First-principles data

According to r2SCAN, V_O–H complex near the a-HfO$_2$/a-In$_3$GaZn$_2$O$_8$ interface (0.1 angstroms inside the HfO$_2$ (amorphous) from interface 1) (remark: one site in one model; the passivant doesn't stay bonded at the defect; this method missed its lab check) has a d(O-H), q = +3 of 0.966 Å, an ω$_e$ of the O-H stretch, charge state +3 of 3717 cm⁻¹, an anharmonic O-H stretch wavenumber, charge state +3 of 3526 cm⁻¹, a harmonic O-D stretch wavenumber at charge state +3 of 2706 cm⁻¹ and an anharmonic O-D stretch wavenumber at charge state +3 of 2605 cm⁻¹.